PBEsol predicts that BeGaAlSe4 (I-4) has a B0 of 50 GPa.
PBEsol gives LaOsH6 (R-3m) a B0 of 63 GPa.